According to r²SCAN, Ag2IrF8 in C2/m has a site-averaged Ag spin moment (incl. induced contributions) of 0.60 μB and a site-averaged Ir spin moment (incl. induced contributions) of 1.78 μB.
At the r2SCAN+U level, Ag₂ZnMnO₄ in P2/m shows a site-averaged Mn spin moment (incl. induced contributions) of 3 μB.
According to r2SCAN+U, ScGeMoO6 in P42nm has a site-averaged Mo spin moment (incl. induced contributions) of 1 μB.
According to r2SCAN+U, CoMnSeO₆ in C2/c has a site-averaged Mn spin moment (incl. induced contributions) of 4 μB.
At the r2SCAN+U+rVV10 level, KCoFe₂Cl₈ in P1 shows a site-averaged Co spin moment (incl. induced contributions) of 3 μB.
At the r²SCAN level, V₂MnFe in P4/mmm (remark: may be wrong, to judge by measurements) shows a site-averaged V spin moment (incl. induced contributions) of 2.18 μB, a site-averaged Mn spin moment (incl. induced contributions) of 2.89 μB and a site-averaged Fe spin moment (incl. induced contributions) of 2.47 μB.
At the r2SCAN+U level, Mn₂SnF₈ in C2/m shows a site-averaged Mn spin moment (incl. induced contributions) of 5 μB.
According to r2SCAN+U, NiGaAtO6 in P-31c has a site-averaged Ni spin moment (incl. induced contributions) of 2 μB.
According to r²SCAN, Al₄Cr₂O₉ in P-3c1 has a site-averaged Cr spin moment (incl. induced contributions) of 2.95 μB.
According to r²SCAN, V₄MoMn in P4/mmm has a site-averaged Mn spin moment (incl. induced contributions) of 2.01 μB.
According to r2SCAN+U, FeTaMoO6 in P42nm has a site-averaged Fe spin moment (incl. induced contributions) of 4 μB and a site-averaged Mo spin moment (incl. induced contributions) of 1 μB.
According to r²SCAN, Ag₃IrO₄ in P4₁22 has a site-averaged Ir spin moment (incl. induced contributions) of 1.75 μB.
According to r²SCAN, Ag₂NiMn₂S₆ in C2/m has a site-averaged Ni spin moment (incl. induced contributions) of 1.72 μB and a site-averaged Mn spin moment (incl. induced contributions) of 2.99 μB.
At the r²SCAN level, VMoO₅ in Cm shows a site-averaged V spin moment (incl. induced contributions) of 0.82 μB.
According to r²SCAN, CuMnWO₆ in P4₂nm has a site-averaged Cu spin moment (incl. induced contributions) of 0.96 μB and a site-averaged Mn spin moment (incl. induced contributions) of 2.91 μB.
At the r2SCAN+U level, Fr2LiEuI6 in Fm-3m shows a site-averaged Eu spin moment (incl. induced contributions) of 6.07 μB.